Computed values

Q: What does HSE06@PBE give for AlIn₂N₃ (Cmc2₁) (P = 5 GPa)?
A: The theoretical minimum direct band gap is 1.597 eV.

Q: What does PBE0@PBE give for In₂GeSiO₇ (Cm)?
A: The theoretical minimum direct band gap is 4.768 eV.

Task: estimate the DFT (PBE) result for CuNiSn2 (P-3m1).
Answer: density 8.132 g/cm^3, average nearest-neighbor distance 2.600 angstrom, unit-cell edge length a 4.065 angstrom, c lattice constant 5.133 angstrom and average Cu-site bond length (8 nearest neighbors) 2.679 angstrom

Q: What does SevenNet-l3i5 (machine-learned potential) give for SiC (Pnnm)?
A: The minimum optical phonon frequency ω_min at the Γ point (imaginary modes negative) is 215.5 cm-1.

Task: estimate the DFT (PBEsol) result for NiPtZr₂Si₂ (P2₁/m).
Answer: mean density of states in a window of roughly ±0.4 eV centred on EF 0.414 states/eV per atom

Q: What does SevenNet-0 (machine-learned potential) give for NbBiPb₂O₆ (P4/mmm) (remark: without LO-TO splitting)?
A: The highest Γ-point phonon frequency is 725 cm-1.

Q: What does DFT (PBEsol) give for cubic SnBaO₃ (remark: without LO-TO splitting)?
A: The highest Γ-point phonon frequency is 611 cm-1.
In the lab, it shows a highest zone-centre phonon of 723 cm⁻¹ (cubic perovskite, single crystal, LO3 mode, flux-grown, far-IR spectroscopy).

Task: estimate the GFN1-xTB (tight binding) result for GaP (R3̄m).
Answer: total energy per atom referenced to the zinc-blende (B3) structure 150.8 meV per atom